Computed values

When Ti$_4$Ge$_3$Sb$_5$ [#111] is calculated with r2SCAN, the volume is 19.6 Å^3/atom.
We ran r²SCAN+rVV10 on SnRbGeSiP$_3$ [#12] and found that its volume is 25.9 Å^3/atom.
We ran r2SCAN on RbCsTe$_2$O$_2$F$_{10}$ [#1] and found that its volume is 17.4 Å^3/atom.
When ordered Mg$_{0.5}$Hg$_{0.5}$O [#166] is calculated with r2SCAN, the volume is 13.3 Å^3/atom.
We ran PBEsol on Sc5Ni3 [P63/mcm] and found that its volume is 17.4 Å^3/atom.
We ran r2SCAN on NbIrBa2O6 [Fm-3m] and found that its volume is 13.3 Å^3/atom.
We ran r²SCAN+rVV10 on the zinc beryllium telluride Zn$_3$BeTe$_4$ [#63] and found that its volume is 27.9 Å^3/atom.
We ran r2SCAN on the lithium gadolinium niobium oxide Li$_3$GdNb$_{20}$O$_{32}$ [#1] and found that its volume is 13.2 Å^3/atom.
We ran r2SCAN on Y4NiTe3 [P2/c] and found that its volume is 28.3 Å^3/atom.
When the platinum gallium germanide Pt$_4$Ga$_3$Ge$_4$ [#160] is calculated with r2SCAN, the volume is 17.4 Å^3/atom.
We ran r2SCAN on the hafnium molybdenum nitride Hf$_{12}$Mo$_4$N$_{15}$ [#123] and found that its volume is 11.6 Å^3/atom.
When the iridium germanide IrGe$_2$ [#225] is calculated with r2SCAN, the volume is 17.3 Å^3/atom.